Calculated properties

formula	case	functional	remark	C_Q (e²qQ/h) of ²H [MHz]	asymmetry parameter η of the electric field gradient tensor
low-density a-InGaZnO₄ model with ρ = 5.24 g·cm⁻³	H atom (neighbours Zn at 1.68 Å (which has 4 O), Zn at 1.75 Å (3 O); nearest O at 2.50 and 2.62 Å) at interstitial H (charge -1; as H on metal; nearest metals Zn at 1.7 Å, Zn at 1.8 Å, Zn at 2.9 Å, In at 3.0 Å and Ga at 3.6 Å)	LAK on r²SCAN geometries	such values missed their lab check, which had only other elements; a learned potential made the glass; usually not the lowest form at this charge; includes a lasting rearrangement of the glass	-0.038	0.68